cubic SnGaCo2 (Fm-3m, cubic) by DFT (r2SCAN) => volume 13 Å³ per atom
tetragonal CuCaF4 (I4/mcm, tetragonal) by r2SCAN+U+rVV10 => computed least direct gap 3.84 eV
tetragonal In2AgAsSe2 (I-4m2, tetragonal) by r2SCAN+rVV10 => volume 28 Å³ per atom
orthorhombic Sr5Sb2O2 (1 0 0) (Ima2, orthorhombic) by DFT (r2SCAN) => surface energy 0.5 J/m²
triclinic Mo5Cu4O17 (P-1, triclinic) by hybrid DFT (HSE06) => computed least direct gap 1.70 eV
rhombohedral InCdPS (R3m, rhombohedral) by DFT (r2SCAN) => density 4.71 g/cm³, energy above competing phases 12 meV/atom, cohesive energy 3.03 eV/atom
rhombohedral In3ScSe6 (R3, rhombohedral) by DFT (r2SCAN) => net moment 0.0 μB per atom
tetragonal BiSr4AsO (I4mm, tetragonal) by hybrid DFT (HSE06) => computed least direct gap 1.71 eV
tetragonal Sn4Ni15Zr (1 1 5) (P4/mmm, tetragonal), no spin by DFT (r2SCAN) => surface energy 1.7 J/m²
cubic Bi4Au3La3 (1 0 0) (I-43d, cubic) by DFT (r2SCAN) => surface energy 0.9 J/m²
triclinic C6H4P4N2F8 (P-1, triclinic) by r2SCAN+D4 => bulk modulus 8 GPa
ZrRhGa5 (P4/mmm) by DFT (r2SCAN) => net moment 0.0 μB per atom
tetragonal Mg2K3H7 (I4/mmm, tetragonal) by DFT (r2SCAN) => mean energy to give off all its H2 1.22 eV per molecule, mass that it can give off as H2 4.08 %
orthorhombic Al2S3 (aluminium sulfide) (Imm2, orthorhombic) by r2SCAN+rVV10 => volume 21 Å³ per atom
cubic HfOS (hafnium oxysulfide) (P2_13, cubic) by r2SCAN+rVV10 => computed band gap 3.2 eV
cubic strontium magnesium tungstate, no spin by DFT (r2SCAN) => density 6.44 g/cm³, cohesive energy 6.04 eV/atom